DFT results

[HSEsol] NbKO₃ (Pm3̄m, #221): elastic stiffness c33 = 463 GPa, elastic stiffness c44 = 106 GPa, elastic stiffness c66 = 106 GPa; vs experimental value: C44 = 90 GPa (cubic, high-temperature cubic phase)